First-principles data

* bare Mo(110), C atom (in C8H10O2Ru; bonded to 3 C and Ru; one of 2 alike) of reacted tricarbonyl(2,3-dimethylbutadiene)ruthenium (split into C8H10O2Ru (on Mo) and CO (on Mo)), coverage 0.89 per nm²: r2SCAN ΔSCF on r2SCAN+rVV10 geometries (remark: its lab check passed, but had no case like this; other products may be lower; a charge-transfer final state, so the main line may lie higher) core-level C 1s binding energy (from the Fermi level, calibrated to one measured line) 284.74 eV
* amorphous InGaZnO4 of low density (5.53 g/cm³), Ga atom (bonded to 4 O; 3.49 Å from the defect) at an O vacancy (charge +2; the missing O was bonded to 3 In; nearest metals In at 2.3 Å, In at 2.4 Å, In at 3.0 Å, Ga at 3.5 Å and In at 3.6 Å): LAK on r2SCAN geometries (remark: such values missed their lab check; a learned potential made the glass; includes a lasting rearrangement of the glass) quadrupole coupling C_Q of ⁷¹Ga -15.3 MHz